r2SCAN+U gives NiMn(SeO<sub>3</sub>)<sub>2</sub> in P2<sub>1</sub>/c a formation enthalpy of -1.25 eV per atom.
r²SCAN predicts that BaCdPb in P6<sub>3</sub>/mmc has a formation enthalpy of -0.60 eV per atom.
PBE predicts that Gd<sub>2</sub>CuZn in Fm-3m has a formation enthalpy of -0.27 eV per atom.
PBE gives Ti2Ta3Ru5 in R-3m a formation enthalpy of -0.48 eV per atom.
r²SCAN predicts that HfTi2Ni9 in R3m has a formation enthalpy of -0.46 eV per atom.
r²SCAN gives K<sub>5</sub>Tl<sub>3</sub>Gd<sub>2</sub>O<sub>10</sub> in R-3m a formation enthalpy of -1.87 eV per atom.
r2SCAN+rVV10 predicts that Co2TeS in Pmmn has a formation enthalpy of -0.18 eV per atom.
r²SCAN predicts that YGa3S6 in R3 has a formation enthalpy of -1.12 eV per atom.
r²SCAN gives KNi<sub>5</sub>Ge<sub>3</sub> in Cmcm a formation enthalpy of -0.22 eV per atom.
HSE06 gives KRaSeF in P4/nmm a formation enthalpy of -2.35 eV per atom.
HSEsol gives Na<sub>2</sub>InGaTe<sub>4</sub> in I-42m a formation enthalpy of -0.70 eV per atom.
r²SCAN predicts that BaAuIn in P6<sub>3</sub>/mmc has a formation enthalpy of -0.67 eV per atom.
r2SCAN+rVV10 predicts that MgCd2S3 in Imm2 has a formation enthalpy of -1.07 eV per atom.
r2SCAN+rVV10 gives CoGeTe in Pbca a formation enthalpy of -0.15 eV per atom.
r²SCAN gives TlLu<sub>6</sub>Sc<sub>5</sub>O<sub>18</sub> in P2<sub>1</sub>/c a formation enthalpy of -3.54 eV per atom.
PBE gives Sc<sub>4</sub>Ir<sub>7</sub>Ge<sub>6</sub> in Im-3m a formation enthalpy of -0.84 eV per atom.
r2SCAN+rVV10 gives Tl<sub>2</sub>Hg<sub>3</sub>Ge<sub>2</sub>Te<sub>8</sub> in C2 a formation enthalpy of -0.15 eV per atom.
r2SCAN+rVV10 gives Na2ZnGeSe4 in I-4 a formation enthalpy of -0.85 eV per atom.
r²SCAN predicts that Rh<sub>3</sub>Zn in Pm-3m has a formation enthalpy of -0.13 eV per atom.
r2SCAN+U gives Na<sub>3</sub>AlCr<sub>2</sub>O<sub>6</sub> in C2/m a formation enthalpy of -2.46 eV per atom.
r2SCAN+rVV10 predicts that KCaYSe<sub>3</sub> in P2<sub>1</sub>/m has a formation enthalpy of -2.12 eV per atom.
HSE06 predicts that hexagonal antiperovskite Ba<sub>3</sub>SbN has a formation enthalpy of -0.95 eV per atom.
PBE predicts that RbZn<sub>4</sub>As<sub>3</sub> in R-3m has a formation enthalpy of -0.28 eV per atom.
r²SCAN predicts that HfAuAl in P4<sub>1</sub>22 has a formation enthalpy of -0.56 eV per atom.